Q: What does PET-OMat-S (machine-learned potential) give for CoRuAcO₆ [P3̄1c]?
A: The bulk modulus is 128 GPa.

As measured, MgTe (zincblende, F-43m) at ambient pressure has a band gap of 3.4 eV (direct, low temperature).
Q: What does B3PW91 give for magnesium telluride (MgTe) [F4̄3m] (at 4.5 GPa)?
A: The calculated smallest direct gap is 4.150 eV.

Task: estimate the SevenNet-l3i5 (machine-learned potential) result for Hg2Zn3Se2STe2 [P1] (P1 order with 59% unlike pairs).
Answer: Voigt–Reuss–Hill shear modulus 16.64 GPa, aggregate Young's modulus Y (VRH) 44.53 GPa, frequency of the highest optical mode at Γ in the computed cell 264.2 1/cm, E − E(Cm order, 46% unlike pairs) 1.265 meV atom⁻¹, Voigt-Reuss-Hill Poisson ratio ν_VRH 0.338 and isotropic aggregate VP 3.301 km s⁻¹

Task: estimate the r2SCAN meta-GGA result for iron diboride (FeB₂) [P6/mmm].
Answer: D(E) averaged from about 0.4 eV below to about 0.4 eV above EF 0.457 states/eV per atom, spin polarization around the Fermi energy -7.39 % and maximum site-projected spin moment 2.279 μB